Computed values

SrCaF4 (R-3m, No. 166) by HSE06@PBE → calculated smallest direct gap 9.345 eV
GeSi2O6 (C222, No. 21), +2% strain applied along the [010] axis by revTPSS → calculated smallest direct gap 4.922 eV